Crystal; Case; Theory; Remark; Quadrupole coupling C_Q of ¹⁷O [MHz]
low-density a-InGaZnO4 (ρ = 5.53 g/cm³); "O atom (bonded to 1 In and 2 Ga; 3.67 Å from the defect) at interstitial H (charge -1; as a hydroxyl; nearest metals Ga at 2.4 Å, Ga at 2.5 Å, Zn at 2.5 Å, Zn at 2.7 Å and In at 2.9 Å)"; LAK on r2SCAN geometries; "such values missed their lab check; a learned potential made the glass; metals trap two of the electrons, and in HSE06 such forms are almost never as stable as charge +1; includes a lasting rearrangement of the glass"; 5.01